Calculated properties

* orthorhombic Ti3VC2N2 (space group Cmmm): GFN1-xTB (tight binding) volume 9 Å³/atom
* tetragonal Zr2MgIn (space group I4/mmm): r2SCAN+SOC volume 22 Å³/atom
* rock-salt MgSe (space group Fm-3m), [111] axis strained uniaxially by -2.25%: SCAN+rVV10 volume 20 Å³/atom
* Ga4BAs5 (space group R3m), +1% uniaxial strain along [11-20]: MACE-MPA-0 (machine-learned potential) volume 22 Å³/atom